Computed values

Task: estimate the PBEsol result for the band of the O-H stretch of hydrogen-bonded OH bonded to Si (the lower in wavenumber of 2 such; one mode per cell) at the reacting site after the step O-H* + SiMe3(NC4H8) → O-SiMe2(NC4H8)* + CH4 on α-cristobalite SiO₂(101) with a single-silanol density of 4.9 nm⁻² (1.6 nm² per periodic cell) (remark: such values missed their lab check in r2SCAN+rVV10; the product may have lower forms).
Answer: ω_harm 1808 1/cm